| compound | symmetry | system | method | remark | zinc-67 nuclear quadrupole coupling constant (NQCC) [MHz] | Voronoi atomic spin population ρ [electrons] |
|---|---|---|---|---|---|---|
| wurtzite ZnO | - | zinc vacancy (VZn), charge +1, spin 3/2, about C3v symmetry, nucleus: Zn with 4 O at 1.94 to 2.00 Å, 2.0 Å from the atom with the most spin, mean of 6 alike | r2SCAN on HSE06 geometries | - | 12.9 | 0.012 |
| monoclinic indium gallium zinc oxide InGaZnO4 | P2/m, No. 10 | zinc vacancy (VZn), Ga and Zn ordered in rows, charge +1, spin 1/2, about C1 symmetry, nucleus: Zn with 5 O at 1.95 to 2.21 Å, 2.87 Å from the atom with the most spin | DD-PBE0 on HSE06 geometries | the state is in doubt | 30.3 | 0.012 |